DFT results

silicon, C substitutional neighboring a N substitutional, charge 0, C3v symmetry, local vibrational mode: the 2nd highest of 2, 2-fold degenerate / PBEsol at r2SCAN's lattice / harmonic wavenumber (64-site cell, one k-point): 674 cm-1